Fe2Pd3Ni, (100) film, about 12 Å thick ({112} on the underlying tetragonal axes) | GGA-PBEsol | density of states N(E) averaged over approximately EF ± 0.2 eV: 0.829 states/eV per atom | spin polarisation near the Fermi level: -61.38 % | largest on-site spin moment: 3.259 μB
TiV3 (110) [Cmcm, #63], 9.9 Å thick film | rVV10 (remark: doubtful: it includes the strain energy of another functional's geometry) | γ_surf: 2.45 J m⁻²
tetragonal Pt3Al [P4/mbm, #127], substitutional In on the Al site, 1 out of 8 | HSE06 hybrid DFT | density of states N(E) averaged over approximately EF ± 0.4 eV: 0.420 states/eV per atom
LaPt2Ga [P6_3/mmc, #194] | r2SCAN meta-GGA | volume per atom: 20.8 Å3/atom
In2Al5GaTe3SeS4 [Cm] | rVV10 | volume per atom: 27.3 Å3/atom
Pd3Se2 [Cmcm], (100) surface, 3.6 Å film | DFT-LDA | work function: 5.13 eV
CrIr3 [Pm-3m, #221], substitutional Ru on the Cr site, 1 out of 8 | BEEF-vdW (remark: doubtful: it includes the strain energy of another functional's geometry) | substitution energy E_sub: 0.87 eV
Sc4InBiN2 [P-6m2, #187] | GGA-PBEsol | density of states N(E) averaged over approximately EF ± 0.2 eV: 0.489 states/eV per atom | G_VRH: 65.14 GPa | E_Hill: 162.7 GPa | single-crystal elastic constant C11: 210.1 GPa | single-crystal elastic constant C12: 73.77 GPa | single-crystal elastic constant C13: 51.94 GPa
Sc2FeC2 (010) [C2/m, #12], 9.2 Å thick film | PBEsol+DMFT | computed bandgap: 0.00 eV
MoO3-II, substitutional Pt on the Mo site, with 12.5% platinum | r2SCAN+rVV10 | total spin moment per cell: 2 μB | largest on-site spin moment: 0.953 μB
BaGeOsO6 [P312, #149], neutral interstitial Cu atom, 27-atom supercell, referenced to the pure elements | r2SCAN+D3(BJ) (remark: doubtful) | formation energy: 0.39 eV
CoSb2O3Br2 [P-1, #2], nanosheet, 1L | rVV10 (remark: not the ground state) | cleavage energy Ecl: 0.30 J m⁻²